Li(111) on MoP(101̄1) was studied in r²SCAN+rVV10, where its work of separation W_sep equals 2.65 J/m^2, its smallest cross-interface atomic separation equals 2.36 Å and its ΔΦ (film relative to the substrate) equals -1.48 eV.
Within HSE06 with spin–orbit coupling, the interface of Ga₀.₉₃₇₅In₀.₀₆₂₅Sb with In₀.₂₅Ga₀.₇₅As₀.₃₁₂₅Sb₀.₆₈₇₅, (001) orientation, at the in-plane lattice constant of GaSb is found to have a conduction band offset Ec(second layer) − Ec(first layer) of -0.311 eV, a valence band offset Ev(first layer) − Ev(second layer) of 0.109 eV, a computed band gap Eg of the first layer of 0.499 eV and a computed band gap Eg of the second layer of 0.297 eV.
Ag(110) on top of Li₂CN₂(101) was studied in r²SCAN+rVV10 with HSE06 band edges (remark: this method failed a lab check: a barrier's change between two metals on one substrate), where its Ec − EF at the interface equals 2.65 eV and its EF − Ev at the interface equals 2.27 eV.
Within r²SCAN+rVV10, Li(110) on Sr₃SiO(100) (remark: this method failed a lab check: work of separation) is found to have a work of separation W_sep of 0.640 J/m^2.
MoSi₂N₄/PbFI bilayer was studied in r²SCAN+rVV10, where its adhesion energy equals 14.1 meV/Å^2, its d_interlayer equals 3.56 Å and its interface dipole equals -0.0102 eV.
Within r²SCAN+rVV10, P63/mmc Ti2AlC(0001) on Fm-3m TiC(100) is found to have a work of separation W_sep of 4.10 J/m^2, a smallest cross-interface atomic separation of 2.21 Å and a ΔΦ (film relative to the substrate) of 0.220 eV.
Within r²SCAN+rVV10, the ZrO₂(101) (tetragonal zirconia type)–Na(110) interface is found to have a vertical distance across the interface of 1.96 Å.
the Sb₂Te₃(0001)/cubic C(111) heterojunction was studied in r²SCAN+rVV10 with HSE06 band edges, where its valence band offset Ev(film) − Ev(substrate) equals 1.38 eV and its conduction band offset Ec(film) − Ec(substrate) equals -3.71 eV.
Within r²SCAN+rVV10, R-3m KLuS2(10-14) on Pnma CsPbBr3(010) is found to have a work of separation W_sep of 0.611 J/m^2, a smallest cross-interface atomic separation of 2.77 Å and an interface dipole of -0.950 eV.
Within r²SCAN+rVV10, Ca₂Ta₂O₇(100) on CaWO₄(001) is found to have a work of separation W_sep of 1.25 J/m^2, a smallest cross-interface atomic separation of 2.13 Å and an interface dipole of -0.0696 eV.
Ti₂O(011̄1) on Ba₄Ta₂O₉(0001) was studied in r²SCAN+rVV10 (remark: this method failed a lab check: work of separation), where its work of separation W_sep equals 0.682 J/m^2.
Within r²SCAN+rVV10 with HSE06 band edges, P-3m1 Ba5Nb4O15(0001) on P-3m1 BaMg2Sb2(0001) is found to have a valence band offset Ev(film) − Ev(substrate) of -3.47 eV and a conduction band offset Ec(film) − Ec(substrate) of -0.538 eV.